First-principles data

BaPtCdSn2 (Imm2, no. 44)
functional: MACE-MPA-0 (machine-learned potential)
shear modulus (Hill average): 18.87 GPa
Young's modulus (Hill average): 50.01 GPa
Poisson's ratio (Hill average): 0.326
longitudinal speed of sound in a polycrystal: 2.982 km/s
transverse speed of sound in a polycrystal: 1.517 km/s
elastic Debye temperature: 167.4 K

AuAl3P4 (P3m1, no. 156)
functional: r²SCAN
density: 4.033 g/cm³
mean distance to the nearest neighbour: 2.365 Å
lattice constant a: 3.833 Å
lattice constant c: 13.00 Å
mean distance from the Au site to its 4 nearest neighbours: 2.426 Å

ordered Al0.5In0.5O (I4mm, no. 107)
functional: LDA
mean electron mass: 0.26 electron masses

ordered TiGe0.5Si0.5 (Amm2, no. 38)
functional: r²SCAN
density of states within about 0.4 eV of the Fermi level: 0.464 states/eV per atom

VO2 (Pnnm), on the lattice of MnO2
functional: r2SCAN+SOC
density of states within about 0.2 eV of the Fermi level: 0.442 states/eV per atom
largest spin moment on one atom: 1.088 μB
largest orbital moment on one atom, in size: 0.021 μB

TaNiTi2 (P4/mmm, no. 123)
functional: HISS
elastic Debye temperature: 391.9 K

Cs2SeCl4Br2 (I4/mmm), +1.5% biaxial strain in the (001) plane
functional: PBEsol
lowest optical phonon at the zone centre (negative if imaginary): 38.43 cm⁻¹
mean electronic relative permittivity: 3.772
long-wavelength refractive index (mean over directions): 1.942
birefringence (extraordinary less ordinary index): 0.107

1T-HfSe2 (P-3m1), +4.5% shear strain between [1-100] and [0001]
functional: MACE-MPA-0+D3(BJ) (machine-learned potential)
remark: without LO-TO splitting
top optical phonon: 213 cm⁻¹

AgY2Sc (P4/mmm, no. 123), on the lattice of MgY2Sc
functional: PBEsol
remark: doubtful: it relaxed to a cell whose proportions differ from the given one's by over 8%
resistivity times mean free path, ρλ (in the basal plane): 11.14 10⁻¹⁶ Ω m²
resistivity times mean free path, ρλ (along c): 20.25 10⁻¹⁶ Ω m²

Ca3ZnO4 (Pm, no. 6)
functional: rigid-ion Morse (force field)
lowest optical phonon at the zone centre (negative if imaginary): 32.93 cm⁻¹

GaAlB2As4 (Amm2, no. 38)
functional: MACE-MPA-0+D3(BJ) (machine-learned potential)
energy of formation: 0.00 eV per atom

Nb4Au (I4/m)
functional: PBEsol
bulk modulus: 187 GPa

NiSnO2 (P63/mmc, no. 194)
functional: HISS
remark: not the ground state
volume: 12.5 Å³ per atom

TaV2Ru (F-43m, no. 216)
functional: r²SCAN
resistivity at 300 K: 10.2 μΩ cm

InAl2P2N (I-4m2, no. 119)
functional: HSE06
computed band gap: 1.12 eV

PdCo2Sn4 (R-3m)
functional: PBEsol
elastic constant C33: 188.9 GPa
elastic constant C44: 76.12 GPa
Poisson's ratio (Hill average): 0.316
longitudinal speed of sound in a polycrystal: 4.587 km/s
transverse speed of sound in a polycrystal: 2.379 km/s
elastic Debye temperature: 299.8 K

Cd2Mg2S3Se (Pmm2, no. 25)
functional: HSE06
lowest optical phonon at the zone centre (negative if imaginary): 47.76 cm⁻¹

Ta2CrCu (Fm-3m, no. 225)
functional: PBEsol
bulk modulus: 221 GPa

Mg2Sc (Fd-3m, no. 227)
functional: PBEsol
density: 2.265 g/cm³
mean distance to the nearest neighbour: 3.061 Å
lattice constant a: 8.187 Å
mean distance from the Sc site to its 16 nearest neighbours: 3.432 Å

D03 Mg3Nd
functional: MACE-MPA-0 (machine-learned potential)
energy of formation: -0.12 eV per atom

CdScS2 (R-3m), on the lattice of MgScS2
functional: PBEsol
density of states within about 0.2 eV of the Fermi level: 0.589 states/eV per atom
mean Fermi velocity: 2.991 10⁵ m/s
Drude plasma energy (mean over directions): 3.138 eV
Drude plasma energy (in the basal plane): 3.174 eV
Drude plasma energy (along c): 3.066 eV
resistivity times mean free path, ρλ (mean over directions): 16.96 10⁻¹⁶ Ω m²

Ta3W4Ru (Pmm2)
functional: PBEsol
volume: 16.3 Å³ per atom

TiMo2Si6 (C222, no. 21)
functional: WC
remark: doubtful: it includes the strain energy of another functional's geometry
energy of formation: -0.57 eV per atom

W3Mo2Ru (P4/mmm)
functional: LDA
remark: doubtful: it includes the strain energy of another functional's geometry
energy of formation: 0.12 eV per atom

Na2AgCuSe2 (P-6m2, no. 187)
functional: PBEsol
remark: without LO-TO splitting
top optical phonon: 211 cm⁻¹

TiNi2 (Cmcm, no. 63), +1% uniaxial strain along [010]
functional: r²SCAN
computed band gap: 0.00 eV

V3MoS5Se3 (P3m1, no. 156), on the lattice of W3MoS5Se3
functional: HISS
largest spin moment on one atom: 1.286 μB

ordered Ge0.625Si0.375 (Cm, no. 8), +1% biaxial strain in the (010) plane
functional: HSE06
lattice constant a: 13.22 Å
lattice constant b: 3.933 Å
lattice constant c: 6.906 Å
density: 4.200 g/cm³
mean distance to the nearest neighbour: 2.421 Å
shortest distance from Si to its first shell of neighbours: 2.412 Å

Sc3InO4Cl2Br2 (Fmm2, no. 42)
functional: SCAN+rVV10
remark: doubtful: it includes the strain energy of another functional's geometry
energy of formation: -2.85 eV per atom

ordered Si0.5Ge0.5 (R-3m, no. 166), +2% biaxial strain in the (11-20) plane
functional: GFN1-xTB (tight binding)
energy relative to the unstrained cell: 8.517 meV/atom
mean in-plane stress, positive in tension: 2.886 GPa

ordered ZnS0.5Se0.5 (P-4m2, no. 115)
functional: r2SCAN-L
computed smallest direct gap: 1.875 eV

A15 V3Ir (Pm-3n, no. 223), +3.6% biaxial strain in the (111) plane, other dimensions held
functional: PET-OMAD-S (machine-learned potential)
energy relative to the unstrained cell: 53.10 meV/atom
mean in-plane stress, positive in tension: 16.72 GPa